When thermal ALD of Ni on Ni(111) using Ni(CO)4 and O2 (doses: 10 Pa for 2 s then 100 Pa for 10 s, with 5 s purges) is calculated with a mean-field microkinetic model on optB88-vdW//rev-vdW-DF2 (worse than guessing on published processes) (remark: this model missed its lab check; the growth of metal is probably false, as such processes give oxides; the model has no sink for the precursor's carbon, so any that stays limits growth; saturation is unsure, as dense layers rebuild the surface; unlimited, CVD-like growth from an endless supply of gas), the net Ni growth per cycle (100 °C) is 14 atoms/nm² and the net Ni growth per cycle (200 °C) is 5400 atoms/nm².

We ran a mean-field microkinetic model on optB88-vdW//rev-vdW-DF2 (worse than guessing on published processes) on thermal atomic layer deposition of NiSi on NiSi(010) (Ni/Si-terminated, axes b < a < c), doses NiCl2, SiH4, H2 in sequence (doses: 10 Pa for 2 s then 100 Pa for 10 s then 100 Pa for 10 s, with 5 s purges) (remark: this model missed its lab check; growth may be false or begin too cold, as the functionals may put it too far downhill; growth from the precursor alone may be false; some by-products' volatility is assumed; saturation is unsure, as dense layers rebuild the surface; unlimited, CVD-like growth from an endless supply of gas, off the film's composition, with solid NiCl2 favoured; the amount may depend on the film's assumed reach) and found that its net Ni growth per cycle (300 °C) is 42 atoms/nm² and its net Si growth per cycle (300 °C) is 83 atoms/nm².